Computed values

DFT (PBE) run on ScInN2 in P4/mmm, Cd substituting for In, 1 in 8 (remark: doubtful) finished: total spin magnetic moment of the cell = 0.000 μB, largest local magnetic moment (spin contribution) = 0.000 μB